Simulation summary

C_i near the SiO₂/4H-SiC(1-100) interface, 6.2 Å into the 4H-SiC from interface 2, bonded to 1 C + 2 Si at charge +2, bonded to 4 Si at charge -2, Fermi level at the VBM of 4H-SiC, against graphite by DFT-r2SCAN (remark: one site in one model; the defect moves or rebonds away from this site; not checked against measurements) → E_f (q = -2) 10.79 eV
TaH(NH3)Cp2 adsorbed on N-terminated ε-TaN(10-11) by r²SCAN+rVV10//rev-vdW-DF2 (remark: the same calculation in rev-vdW-DF2 missed its lab check; an adsorbate's ring lies on the surface, and has nearly left its metal) → energy of formation from Ta(s), CH₄(g), NH₃(g) and H₂(g) 8.07 eV